Simulation summary

Ba3SrSSe3 (Pmmm) | r²SCAN | mean distance from Sr to its 6 nearest neighbours: 3.211 Å
monoclinic Ba5SrSe2Te4 (C2/m, No. 12) | r²SCAN | mean distance from Sr to its 6 nearest neighbours: 3.381 Å | mean distance from Ba to its 6 nearest neighbours: 3.450 Å
monoclinic Ba3Sr3Se2Te4 (C2, No. 5) | r²SCAN | mean distance from Sr to its 6 nearest neighbours: 3.348 Å | mean distance from Ba to its 6 nearest neighbours: 3.415 Å
monoclinic Sr2Hf3O8 (C2/m, No. 12) | r²SCAN | mean distance from Sr to its 6 nearest neighbours: 2.538 Å
monoclinic Sr2CaZn2P4 (C2/m, No. 12) | r²SCAN | mean distance from Sr to its 6 nearest neighbours: 3.139 Å | mean distance from Ca to its 6 nearest neighbours: 2.975 Å
monoclinic BaSr3Te2Br4 (Pm, No. 6) | r²SCAN+D3(BJ) | mean distance from Sr to its 6 nearest neighbours: 3.206 Å | mean distance from Ba to its 6 nearest neighbours: 3.336 Å
monoclinic Sr2Ti2SnO8 (C2/m, No. 12) | HSE | mean distance from Sr to its 6 nearest neighbours: 2.504 Å
monoclinic Sr2Ca2SiGeO8 (C2, No. 5) | HSE | mean distance from Sr to its 6 nearest neighbours: 2.541 Å | mean distance from Ca to its 6 nearest neighbours: 2.389 Å
triclinic BaSr2Ga3 (P-1, No. 2) | r²SCAN | mean distance from Sr to its 6 nearest neighbours: 3.375 Å
monoclinic BaSr2Tl3S3Cl3 (Cm, No. 8) | r²SCAN+rVV10 | mean distance from Sr to its 6 nearest neighbours: 2.935 Å | mean distance from Ba to its 6 nearest neighbours: 3.099 Å
orthorhombic Ba2SrCaSe4 (Cmmm, No. 65) | HSE | mean distance from Sr to its 6 nearest neighbours: 3.254 Å
orthorhombic BaSrCa2Zn2Te6 (Amm2, No. 38) | r²SCAN | mean distance from Sr to its 6 nearest neighbours: 3.429 Å
monoclinic Sr3Zn2P4 (C2/m, No. 12) | r²SCAN | mean distance from Sr to its 6 nearest neighbours: 3.129 Å
monoclinic Sr3CaSiGeO8 (C2, No. 5) | HSE | mean distance from Sr to its 6 nearest neighbours: 2.523 Å | mean distance from Ca to its 6 nearest neighbours: 2.442 Å